First-principles data

| Formula | Space group | Method | Theoretical band gap E_g [eV] |
|---|---|---|---|
| ordered K0.5Na0.5CdBi | P4mm, no. 99 | LDA (VWN) | 0.0 |